Simulation summary

## β-sodium metagallate
r2SCAN meta-GGA results
r2SCAN-BTE κl ∥ a at 300 K: 7.97 W/mK
lattice thermal conductivity along the b axis at 300 K (BTE, r2SCAN): 10.52 W/mK
lattice thermal conductivity along the c axis at 300 K (BTE, r2SCAN): 9.71 W/mK
phonon mean free path at which the normalized cumulative κL reaches 0.5 (BTE with r2SCAN, T = 300 K): 51.8 nm
Tr(κL)/3 of the isotopically pure material at 300 K (BTE, r2SCAN functional): 9.45 W/mK
four-phonon scattering rate of heat-carrying phonons normalized to their total rate at 300 K (Boltzmann equation, r2SCAN functional): 7.9 %

## Mg30CdZnO32 in #123
r2SCANh results
ΔEf: -2.88 eV/atom

## KScGe2O6 in C2/c, wavelength: 589
HSE06 with independent particles, at 589 nm results
refractive index n at 589 nm from the HSE06 band structure (below the direct band gap): 1.75
HSE06 birefringence at 589 nm (if below the direct band gap): 0.046

## PbSn3O8 (0 0 1) surface in #71
r2SCAN meta-GGA results
surface energy: 1.20 J/m^2

## Cu5O2(AsO4)2 in P-1, temperature: 300
r2SCAN+U results
4-phonon to total scattering rate ratio τ_4ph⁻¹/τ_tot⁻¹ for heat-carrying modes (phonon BTE, r2SCAN+U, 300 K): 18.0 %
phonon mean free path at 50% cumulative lattice thermal conductivity at 300 K (BTE, r2SCAN+U): 15.2 nm

## Y4AuGa12 in #229
r2SCAN meta-GGA results
ΔEf: -0.59 eV/atom

## K4BeP2 in #166
r2SCAN+rVV10 results
ΔEf: -0.52 eV/atom

## perovskite potassium vanadium trifluoride
r2SCAN meta-GGA results
calculated density: 3.48 g/cm³
formation energy ΔEcp relative to the most competing phases: -17 meV per atom
E_coh: 4.72 eV/atom

## Mg3ZnTe4 in #215, temperature: 900, bands: hse06, carriers: holes, doping: 19
strained cells' stresses (r2SCAN+rVV10) results
longitudinal modulus CL as entered in AMSET: 62 GPa

## Gd4Mo4O11 in #55
r2SCAN meta-GGA results
ΔEf: -2.89 eV/atom

## Ba8In8O19 in #8
Boltzmann equation in r2SCAN results
wave-like tunneling fraction of the lattice thermal conductivity at 300 K from the Boltzmann transport equation with r2SCAN: 25.68 %
maximum-to-minimum directional phonon thermal conductivity ratio at 300 K from the r²SCAN functional: 1.28
lowest directional κL at 300 K (r2SCAN): 1.70 W/mK
r2SCAN average phonon linewidth-to-frequency ratio at 300 K: 4.1 %
average κL at 300 K (BTE, r2SCAN): 1.91 W/mK

## Zr4Rh7Ge6 in Im-3m
r2SCAN meta-GGA results
ΔEf: -0.91 eV/atom